[r2SCAN+SOC] YTaGe in P4/nmm, In on the Ge site, 1 in every 8 substituted: substitution energy E_sub = 1.53 eV
[GGA-PBEsol] SrY₂O₄ (strontium yttrium oxide) in Fd3̄m, Lu on the Y site, 1 in every 8 substituted: substitution energy E_sub = 0.10 eV
[r²SCAN] Al₄PAsSb₂ in Amm2, Se on the P site, 1 in every 4 substituted (remark: doubtful): substitution energy E_sub = 0.53 eV
[r²SCAN] Sc2S3 in Fddd, In substituting for Sc (site 2 of 2), 1 in 16: substitution energy E_sub = 4.07 eV